1. WNb<sub>2</sub>Zr<sub>2</sub>C<sub>5</sub> (space group #8), lutetium substituting for zirconium (site 2 of 2), 1 in 6: PBEsol density of states within about 0.4 eV of the Fermi level 0.309 states/eV per atom
2. PdAu4In2 (space group Cmmm): r2SCAN+SOC density of states within about 0.4 eV of the Fermi level 0.359 states/eV per atom